Simulation summary

crystal	symmetry	case	theory	remark	result
high carnegieite (AlNaSiO4)	-	n-type conduction	r2SCAN+SOC	-	Seebeck coefficient at 300 K (doping 1e+18 per cm³) -409 μV/K; Seebeck coefficient at 300 K (doping 1e+19 per cm³) -218 μV/K; Seebeck coefficient at 300 K (doping 1e+20 per cm³) -69 μV/K
beta-InI3O9	-	-	DFT-HSE06	-	electronic permittivity 3.72; refractive index 1.93; birefringence 0.112; reflectance below the gap 0.101; electronic polarisability 21.8 Å³ per formula unit
cubic WMgPb2O6	-	n-type conduction	r2SCAN+SOC	-	highest power factor over relaxation time (300 K) 17 ×10¹⁰ W/(m K² s); highest power factor over relaxation time (600 K) 52 ×10¹⁰ W/(m K² s); highest power factor over relaxation time (900 K) 84 ×10¹⁰ W/(m K² s)
tetragonal Ag2SO4	I-42m	n-type conduction	HSE06+SOC	-	highest power factor over relaxation time (300 K) 3.0 ×10¹⁰ W/(m K² s); highest power factor over relaxation time (600 K) 8.3 ×10¹⁰ W/(m K² s); highest power factor over relaxation time (900 K) 15 ×10¹⁰ W/(m K² s)
zircon-type SmAsO4	-	at 600 kelvin	DFT-r2SCAN	-	frequency below which heat is carried in 100 nm grains (50%) 76 cm-1; frequency below which heat is carried in 100 nm grains (90%) 244 cm-1
Cs2Al2O(AsO4)2	P-1	-	DFT-r2SCAN	-	rms displacement at 298 K (Cs, a) 0.143 Å; rms displacement at 298 K (Cs, b) 0.157 Å; rms displacement at 298 K (Cs, c) 0.156 Å; rms displacement at 298 K (Al, a) 0.094 Å; rms displacement at 298 K (Al, b) 0.089 Å; rms displacement at 298 K (Al, c) 0.114 Å
tetragonal Ru2EuAs2	I4/mmm	-	DFT-r2SCAN	-	percent change of axes for 1 percent of volume (a) 0.04; percent change of axes for 1 percent of volume (c) 0.92
orthorhombic CuLaBaTe3	Pnma	-	r2SCAN+rVV10	-	rms displacement along one axis at 298 K (Ba) 0.120 Å; rms displacement along one axis at 298 K (La) 0.104 Å; rms displacement along one axis at 298 K (Cu) 0.146 Å; rms displacement along one axis at 298 K (Te) 0.107 Å
orthorhombic ZnCaOS	Pnma	-	DFT-r2SCAN	-	vibrational free energy (50 K) 47 meV/atom; vibrational free energy (100 K) 45 meV/atom; vibrational free energy (200 K) 32 meV/atom; vibrational free energy (298 K) 10 meV/atom; vibrational free energy (600 K) -97 meV/atom; vibrational free energy (1000 K) -298 meV/atom
trigonal RuMgBiO6	P-31c	at 300 kelvin	DFT-r2SCAN	-	median free path (heat carriers) 31 nm; median speed (heat carriers) 2.7 km/s; median lifetime (heat carriers) 11 ps
triclinic C3H9Li2NO7S	P-1	n-type conduction	HSE06+SOC	The electrons are so heavy that they may hop rather than move in bands, which the calculation assumes	Seebeck coefficient at 900 K (doping 1e+18 per cm³) -752 μV/K; Seebeck coefficient at 900 K (doping 1e+19 per cm³) -554 μV/K; Seebeck coefficient at 900 K (doping 1e+20 per cm³) -355 μV/K; Seebeck coefficient at 900 K (doping 1e+21 per cm³) -150 μV/K
CrB-type ScSi	-	at 600 kelvin	DFT-r2SCAN	-	frequency below which heat is carried (50%) 136 cm-1; frequency below which heat is carried (90%) 220 cm-1